formula, symmetry, case, functional, remark, result
NaLi5P2, "P3m1, #156", -2% (0001) biaxial strain, PBEsol, -, "energy relative to the unstrained cell 4.548 meV/atom; mean in-plane stress, positive in tension -2.179 GPa"
CuGaAsCl, "I2_12_12_1, #24", -, MS2, -, calculated smallest direct gap 0.462 eV
MgSn3O4, "P4mm, #99", -, rev-vdW-DF2, -, hole mass (harmonic mean over directions) 0.993 m_e
WMo7N8, "P3m1, #156", -, PBEsol, -, density of states within about 0.4 eV of the Fermi level 0.399 states/eV per atom
Sr2CaHf3O9, "P4/mmm, #123", pressure: 4.5 GPa, PBEsol, -, mean electron mass 0.46 electron masses
Na2CaOF2, "P4/mmm, #123", "+1% [001] uniaxial strain, lateral dimensions fixed", revPBE+D3(BJ), -, "energy relative to the unstrained cell 0.776 meV/atom; uniaxial stress, positive in tension 1.424 GPa"
ZnSiSe3, Cm, at 1.5 GPa, HSE06@PBE, "doubtful: the step to a band edge, which was taken from another method's bands, may not hold here", calculated band gap 1.1 eV
Ba2NbSnO6, "P4/mmm, #123", +0.8% (110) biaxial strain, PBE, -, "energy relative to the unstrained cell 0.989 meV/atom; mean in-plane stress, positive in tension 1.668 GPa"
AlB3N3Sb, "Imm2, #44", -, rev-vdW-DF2, -, density 3.609 g/cm³; mean distance to the nearest neighbour 1.595 Å; lattice constant a 5.938 Å; lattice constant b 6.601 Å; lattice constant c 5.241 Å; mean distance from the Sb site to its 3 nearest neighbours 2.109 Å
HfSe2, P21/c, -, PBE, -, mean distance from the Se site to its first shell of neighbours 2.746 Å
CuFeCl4, -, "atomically thin sheet, under an in-plane biaxial strain of -0.5%", PBE, -, net moment 0.8 μB per atom
ScAlN2, "R-3m, #166", "(10-10) biaxial strain, ε_∥ = +1%, ε_⊥ = 0", MACE-MPA-0 (machine-learned potential), -, "energy relative to the unstrained cell 3.526 meV/atom; mean in-plane stress, positive in tension 5.528 GPa"